DFT results

rhombohedral CuInSn2O6 (space group R3, No. 146), ε_[11-20] = -2%, uniaxial; r²SCAN (remark: doubtful: the average over energy may be far from the value at the Fermi level itself, and can even change the other way); density of states within about 0.2 eV of the Fermi level 0.582 states/eV per atom
tetragonal Pb3CdSe4 (space group P4/mmm, No. 123), P4mm configuration; GFN1-xTB (tight binding); energy relative to the P4/mmm order 0.033 meV/atom
rhombohedral Mg2Pb5S5Se2 (space group R3m, No. 160); PET-OMAD-S (machine-learned potential); volume 24.0 Å³ per atom
trigonal TaPt4SSe9 (space group P3m1, No. 156); r2SCAN+rVV10; volume 21.8 Å³ per atom
Zr3ReAl3Si2 (space group P-62m); HSE; density of states within about 0.2 eV of the Fermi level 0.423 states/eV per atom; shear modulus (Hill average) 89.53 GPa; Young's modulus (Hill average) 218.3 GPa; elastic constant C11 220.8 GPa; elastic constant C12 60.97 GPa; elastic constant C13 88.06 GPa
monoclinic C4H8Cl2N8Zn (space group P21/c, No. 14), at 3 GPa; r2SCAN+rVV10; electron effective mass 2.16 electron masses
CoAgPtNiAl4 (space group Pmmm); HSE (remark: doubtful: it relaxed to a cell whose proportions differ from the given one's by over 8%); formation energy -0.63 eV per atom
monoclinic C4H7I2NS2 (space group Cc, No. 9), uniaxially strained by +2.4% along [010], zero transverse strain; r²SCAN; lowest optical phonon at the zone centre (negative if imaginary) 23.05 cm⁻¹; mean electronic relative permittivity 3.505; long-wavelength refractive index (mean over directions) 1.872